First-principles data

crystal  symmetry  theory  volume [Å³ per atom]
Zn3Y2O6  R3m  MACE-MPA-0 (machine-learned potential)  14.2
Ti3NbMo4  P4/mmm  r2SCAN meta-GGA  16.0